Computed values

| Crystal | Space group | System | Theory | Calculated bandgap [eV] |
|---|---|---|---|---|
| GeSe | - | isolated sheet, uniaxially strained by +6% along a shortest lattice vector, transverse dimensions unchanged | HSE06@PBE | 1.39 |
| AlB<sub>3</sub>N<sub>4</sub> | Imm2, No. 44 | - | PBE0@PBE | 4.71 |
| CuO | P4<sub>2</sub>/mmc, No. 131 | +4.5% [110]/[001] shear strain | DFT-PBEsol | 0.00 |
| ordered AgBiS<sub>1.5</sub>Te<sub>1.5</sub> | Cm, No. 8 | - | HSE03 | 0.23 |
| NaAgTa2O6 | R3 | at 2 GPa | HSE06@PBE | 3.94 |
| Na6SbBi | P-6m2 | -1% uniaxial strain along [0001] | PBE0 | 1.26 |
| ordered Sn<sub>0.25</sub>Si<sub>0.25</sub>Ge<sub>0.5</sub> | P-4m2, No. 115 | +1.2% uniaxial deformation along [001] | hybrid DFT (HSE06) | 0.44 |
| GaBSb<sub>2</sub> | R3m, No. 160 | - | revPBE | 0.00 |